Calculated properties

PET-OMat-S (machine-learned potential) gives V12AlSn3 (space group Pmmm) (+0.75% biaxial strain parallel to (100)) a volume of 15.0 Å³/atom.
PET-OMat-S (machine-learned potential) predicts that CSi7 (space group R3m) has a volume of 17.8 Å³/atom.
LDA predicts that Ge3C (space group P-6m2) has a volume of 16.5 Å³/atom.
GGA-PBE gives GaAl3N4 (space group P-43m) a volume of 10.9 Å³/atom.